vdW-DF2 gives 3-hexyne adsorbed on Ru(0001), with a full layer of H in fcc hollows (molecularly adsorbed at 0.99 per nm²) (remark: at best metastable, as a reacted form is lower in r2SCAN+rVV10; a bond of the surface opens) a shortest C-Ru bond length between adsorbate and surface of 2.18 angstrom.